Calculated properties

Calculations on LiScPtSi (F-43m) with r2SCAN meta-GGA yield a computed band-gap energy of 1.36 eV.
Calculations on MgAlAsSe (Pmn2$_1$) with HSE06 hybrid DFT yield an atomic volume of 24.5 Å³/atom.
With r2SCAN+rVV10, we obtain for ZnCo2Se4 (Fd-3m) a net magnetic moment μ of 0.00 μB per atom.
With r2SCAN, at 300 K with vibrations, we obtain for Hf$_3$ZrNb$_2$Al$_2$ (Pmmm) a vibrationally corrected r²SCAN volume at 300 K of 19.57 Å³/atom.
With r2SCAN meta-GGA, we obtain for Ba2Hg3S2 (P4/nmm) an a-axis plasma frequency of 2.47 eV, a ħω_p,b of 2.47 eV and an ω$_p$ (E ∥ c) of 0.26 eV.
With DFT (PBEsol), we obtain for InBi (P4/mmm) a shear modulus G of 11 GPa and a Young's modulus of elasticity of 30 GPa.
Calculations on Ca2Pd6B (Fm-3m) with r2SCAN meta-GGA yield an atomic volume of 15.9 Å³/atom.
With r2SCAN+U, we obtain for Cu8Co7AlO16 (R-3m) a net magnetic moment μ of 0.00 μB per atom.